Calculated properties

Crystal; Case; Functional; Remark; ε(+2/+1) − E_VBM, a-InGaZnO4 [eV]
interstitial In near the interface of amorphous SiO2 on amorphous InGaZnO4 (model 2); 0.6 Å into the amorphous SiO2 from interface 1, bonded to 6 O at charge +3, bonded to 6 O at charge +1; r2SCAN; "one site in one model; a metastable level in HSE06; the same calculation in HSE06 missed its lab check"; 0.94